Simulation summary

Crystal	Symmetry	Case	Method	Remark	Formation enthalpy [eV]
triniobium octabromide (Nb$_{3}$Br$_{8}$)	-	neutral V$_\text{Br}$ center (site 3 of 4) in a sheet, 33-atom supercell, Br-rich conditions	HSE06 hybrid DFT	doubtful: it includes the strain energy of another functional's geometry	2.70
LaGaSe$_{2}$	No. 5	neutral Se$_\text{Ga}$ center, 32-atom supercell, referenced to the pure elements	optPBE-vdW	doubtful: it includes the strain energy of another functional's geometry	1.64
BaZnGa$_{2}$Al	No. 119	neutral O$_\text{i}$ center, 25-atom supercell, referenced to the pure elements	DFT (PBEsol)	-	-2.96
Zr$_{3}$AlC	No. 63	neutral V$_\text{C}$ center, 30-atom supercell, referenced to the pure elements	HSE06 hybrid DFT	doubtful: it includes the strain energy of another functional's geometry	2.79
Au$_{2}$Cu	No. 189	neutral N$_\text{i}$ center, 27-atom supercell, Au-rich conditions	HSE06 hybrid DFT	doubtful: it includes the strain energy of another functional's geometry	3.74
ZrIrCo$_{4}$	No. 216	neutral Co$_\text{Ir}$ center, 24-atom supercell, referenced to the pure elements	HSE06 hybrid DFT	doubtful: it includes the strain energy of another functional's geometry	0.02
In3Ga2P4As	Cm	neutral In-on-Ga antisite (site 1 of 2), 30-atom cell, from the pure elements	r2SCAN meta-GGA	-	0.22
Ca$_{2}$ScPt$_{4}$Si$_{3}$	No. 21	neutral V$_\text{Si}$ center (8-fold site), 30-atom supercell, referenced to the pure elements	DFT (PBEsol)	-	2.35
TaIr$_{7}$	No. 225	neutral Ta$_\text{Ir}$ center (next to 10 Ir and 2 Ta), 32-atom supercell, Ir-rich conditions	OFR2	doubtful: it includes the strain energy of another functional's geometry	1.57
TaNb5C3	R3	neutral Ta interstitial, 36-atom cell, from the pure elements	PET-OMAD-S (machine-learned potential)	-	6.00
MgHfPtPd	No. 216	neutral Pt$_\text{Hf}$ center, 32-atom supercell, referenced to the pure elements	r2SCAN meta-GGA	-	1.33
Ga$_{6}$AlPAs$_{6}$	No. 160	neutral V$_\text{Ga}$ center (site 3 of 6), 42-atom supercell, referenced to the pure elements	r2SCAN+D3(BJ)	doubtful: it includes the strain energy of another functional's geometry	3.95
NaSrRhF6	P312	neutral F vacancy, 27-atom cell, from the pure elements	HSE06 hybrid DFT	-	4.22
Zr4N3	I4/mmm	neutral C interstitial, 35-atom cell, N-rich	MACE-MPA-0 (machine-learned potential)	-	-1.71
Bi$_{4}$V$_{2}$O$_{11}$	No. 2	neutral O$_\text{i}$ center, 34-atom supercell, referenced to the pure elements	HSE06 hybrid DFT	-	0.92
In$_{3}$Al$_{4}$As$_{7}$	No. 8	neutral H$_\text{i}$ center, 42-atom supercell, referenced to the pure elements	r2SCAN+rVV10	-	1.62
In4AsSb3	I-42m	neutral In-on-As antisite, 32-atom cell, from the pure elements	r2SCAN+SOC	doubtful: it includes the strain energy of another functional's geometry	1.40
Cd2HgTe3	C2	neutral Cd interstitial, 24-atom cell, from the pure elements	PBEsol+D3(BJ)	doubtful: it includes the strain energy of another functional's geometry	0.41
HfRh$_{2}$Zn	No. 123	neutral V$_\text{Hf}$ center, 32-atom supercell, referenced to the pure elements	SevenNet-0 (machine-learned potential)	-	3.17
Zr$_{4}$RuPd	No. 123	neutral Pd$_\text{Ru}$ center, 24-atom supercell, referenced to the pure elements	PET-MAD-S 1.6 (machine-learned potential)	-	0.05
NbMoN2	Pmma	neutral Mo vacancy, 32-atom cell, from the pure elements	r2SCAN+D3(BJ)	doubtful: it includes the strain energy of another functional's geometry	1.59
Ca$_{2}$Au$_{3}$InGa$_{4}$	No. 115	neutral Ca$_\text{i}$ center, 30-atom supercell, referenced to the pure elements	PET-OMat-S (machine-learned potential)	-	0.78
ZrPt$_{5}$As	No. 123	neutral Pt$_\text{i}$ center, 28-atom supercell, referenced to the pure elements	r2SCAN+rVV10	doubtful: it includes the strain energy of another functional's geometry	2.30
CsSc$_{3}$Cu$_{2}$Te$_{6}$	No. 12	neutral Cu$_\text{Sc}$ center (6-fold site), 36-atom supercell, referenced to the pure elements	HSE06 hybrid DFT	doubtful: it includes the strain energy of another functional's geometry	4.78